Calculations on Ca2ZnN2 (I4/mmm) (+2.4% uniaxial strain along [110]) with DFT (PBE) yield a minimum optical phonon frequency ω$_{min}$ at the Γ point (imaginary modes negative) of 136.5 cm-1.
Calculations on HfWO$_4$ (No. 13) with MACE-MPA-0 (machine-learned potential) (remark: doubtful: it relaxed to a cell whose proportions differ from the given one's by over 8%) yield a minimum optical phonon frequency ω$_{min}$ at the Γ point (imaginary modes negative) of 89.94 cm-1.
With DFT (PBE), we obtain for Cu$_3$TeS$_3$Cl (No. 160) (under biaxial strain of -2.4% in the (10$\bar{1}$0) plane) a minimum optical phonon frequency ω$_{min}$ at the Γ point (imaginary modes negative) of 50.15 cm-1.
Calculations on Pb$_2$RbCsI$_6$ (No. 123) with MACE-MPA-0+D3(BJ) (machine-learned potential) yield a minimum optical phonon frequency ω$_{min}$ at the Γ point (imaginary modes negative) of -33.59 cm-1.
With Stillinger-Weber (force field), we obtain for Cd2HgTe3 (I-4m2) (-2.4% biaxial strain in the (001) plane) a minimum optical phonon frequency ω$_{min}$ at the Γ point (imaginary modes negative) of 51.56 cm-1.
Calculations on Bi-I (under biaxial strain of -1% in the (0001) plane) with r2SCAN meta-GGA yield a minimum optical phonon frequency ω$_{min}$ at the Γ point (imaginary modes negative) of 92.79 cm-1.
Calculations on NaNCO (No. 160) (+2.4% [0001] uniaxial strain) with DFT (PBE) yield a minimum optical phonon frequency ω$_{min}$ at the Γ point (imaginary modes negative) of 106.9 cm-1, a ⟨ε$_∞$⟩ of 2.135, a directionally averaged long-wavelength refractive index of 1.461 and a signed birefringence (n$_ε$ − n$_ω$) of 0.253. Measurements on unstrained NaNCO (F5_1 type, R3m) find a refractive index of 1.627 (at 589 nm, along c).
Calculations on HgAs2O6 (P-31m) (+2.25% biaxial strain in the (0001) plane) with PET-OMat-S (machine-learned potential) yield a minimum optical phonon frequency ω$_{min}$ at the Γ point (imaginary modes negative) of 92.16 cm-1.
With SevenNet-l3i5 (machine-learned potential), we obtain for MgAlInO$_4$ (No. 160) a minimum optical phonon frequency ω$_{min}$ at the Γ point (imaginary modes negative) of 115.4 cm-1.
Calculations on SnSi$_3$C$_4$ (No. 215) (-2.4% [111] uniaxial strain) with DFT (PBEsol) yield a minimum optical phonon frequency ω$_{min}$ at the Γ point (imaginary modes negative) of 217.0 cm-1, a ⟨ε$_∞$⟩ of 8.019 and a directionally averaged long-wavelength refractive index of 2.832.
Calculations on In$_2$Sc$_3$N$_5$ (No. 166) (under biaxial strain of -1.5% in the (0001) plane) with MACE-MPA-0+D3(BJ) (machine-learned potential) yield a minimum optical phonon frequency ω$_{min}$ at the Γ point (imaginary modes negative) of 82.56 cm-1.
Calculations on Pt$_2$RbCs$_3$Cl$_{12}$ (No. 115) (+6.75% [001]/[100] shear strain) with r2SCAN meta-GGA yield a minimum optical phonon frequency ω$_{min}$ at the Γ point (imaginary modes negative) of 34.99 cm-1, a ⟨ε$_∞$⟩ of 3.025 and a directionally averaged long-wavelength refractive index of 1.739.
Calculations on In2Ga2AsSb3 (Cm) with PET-OMat-S+D3(BJ) (machine-learned potential) yield a minimum optical phonon frequency ω$_{min}$ at the Γ point (imaginary modes negative) of 32.34 cm-1.
With Stillinger-Weber (force field), we obtain for a two-dimensional (2D) nanosheet of MoSeTe a minimum optical phonon frequency ω$_{min}$ at the Γ point (imaginary modes negative) of 136.4 cm-1.
With SevenNet-l3i5+D3(BJ) (machine-learned potential), we obtain for As$_2$S$_3$ (No. 12) (cell parameters taken from As$_2$Se$_3$) a minimum optical phonon frequency ω$_{min}$ at the Γ point (imaginary modes negative) of -69.50 cm-1.
Calculations on w-BN ((0001) biaxial strain, ε$_∥$ = -2.25%, ε$_⊥$ = 0) with PET-OMat-S (machine-learned potential) yield a minimum optical phonon frequency ω$_{min}$ at the Γ point (imaginary modes negative) of 460.8 cm-1.
With DFT (PBEsol), we obtain for wurtzite SiGe (No. 186) (under biaxial strain of +1.2% in the (11$\bar{2}$0) plane) a minimum optical phonon frequency ω$_{min}$ at the Γ point (imaginary modes negative) of 68.36 cm-1.
Calculations on sulphotsumoite (Bi$_3$Te$_2$S) with PET-MAD-S 1.6+D3(BJ) (machine-learned potential) yield a minimum optical phonon frequency ω$_{min}$ at the Γ point (imaginary modes negative) of 15.73 cm-1.
With DFT (PBEsol), we obtain for GaInPAs (No. 156) (under biaxial strain of +1.2% in the (0001) plane) a minimum optical phonon frequency ω$_{min}$ at the Γ point (imaginary modes negative) of 50.68 cm-1.
Calculations on cubic SnBaO$_3$ (No. 221) (uniaxial [110] strain of +1.5%, laterally clamped) with rigid-ion Morse (force field) yield a minimum optical phonon frequency ω$_{min}$ at the Γ point (imaginary modes negative) of 133.4 cm-1.
With DFT (PBE), we obtain for GaCaSiH (No. 156) a minimum optical phonon frequency ω$_{min}$ at the Γ point (imaginary modes negative) of 144.6 cm-1.
Calculations on MoSiC$_2$ (No. 160) with PET-OMat-S (machine-learned potential) yield a minimum optical phonon frequency ω$_{min}$ at the Γ point (imaginary modes negative) of 141.8 cm-1.
With MACE-MPA-0 (machine-learned potential), we obtain for θ-TaN (No. 187) ((0001) biaxial strain, ε$_∥$ = -3%, ε$_⊥$ = 0) a minimum optical phonon frequency ω$_{min}$ at the Γ point (imaginary modes negative) of 479.5 cm-1.
Calculations on Sc2InN3 (P-3m1) (-2.4% biaxial strain in the (0001) plane) with DFT (PBE) yield a minimum optical phonon frequency ω$_{min}$ at the Γ point (imaginary modes negative) of 120.7 cm-1.